{"compound": "Cu2ZnPbTe4", "space_group": "Aem2", "method": "MACE-MPA-0 (machine-learned potential)", "formation energy [eV/atom]": -0.19}
{"compound": "TaNi2Al5", "space_group": "I4/mmm", "method": "HISS", "DOS near EF (about ±0.2 eV) [states/eV per atom]": 0.182}
{"compound": "PtCoBa₂N", "space_group": "P4/mmm", "system": "in the unit cell of Ca₂CoPtN", "method": "DFT (r2SCAN)", "remark": "doubtful", "net spin moment [Bohr magnetons per atom]": 0.03}
{"compound": "BeCd₃Te₄", "space_group": "R3m", "method": "hybrid DFT (HSE06)", "calculated density [g/cm^3]": 5.544, "⟨dNN⟩ [angstrom]": 2.690, "lattice constant a [angstrom]": 4.473, "lattice parameter c [angstrom]": 44.43, "⟨dNN⟩ (Be site, 4-fold coordination) [angstrom]": 2.607}
{"compound": "Ga₄SbN₃", "space_group": "P6₃mc", "method": "DFT-PBEsol", "G_Hill [GPa]": 47.78, "Hill-averaged Young's modulus [GPa]": 125.5, "elastic constant C11 [GPa]": 151.2, "elastic constant C12 [GPa]": 81.92, "elastic constant C13 [GPa]": 78.51, "elastic constant C33 [GPa]": 246.9}
{"compound": "W₃N", "space_group": "P6₃22", "system": "at 12 GPa", "method": "PET-MAD-S 1.6 (machine-learned potential)", "V/N [Å3/atom]": 12.7}
{"compound": "In₃Os", "space_group": "P4₂/mnm", "method": "DFT (r2SCAN)", "V/N [Å3/atom]": 22.7}
{"compound": "ordered SnS₀.₂Te₀.₈", "space_group": "Imm2", "method": "SG4", "calculated energy gap [eV]": 0.00}